Computed values

monoclinic Rh$_3$AgGa$_2$ intermetallic in P2/m, No. 10 | r²SCAN | enthalpy of formation -0.41 eV/atom